Calculated properties

Crystal  Case  Theory  Calculated band gap E_g [eV]
Y4ScSb5  (100)-oriented film, ≈14-Å-thick layer, film plane {310} in the underlying cubic frame, outermost Y exchanged for Lu  N12  0.00